Computed values

According to ωB97X-D3(BJ), gaseous SiCl3(NHMe)⁻ (doublet, anion of: trichloro(methylamino)silane) has a largest angle subtended at Si by Cl and N of 108 °. According to ωB97X-D3(BJ), gaseous SiCl3(NCO)⁻ (doublet, anion of: trichloro(isocyanato)silane) has a largest angle subtended at Si by Cl and N of 103 °.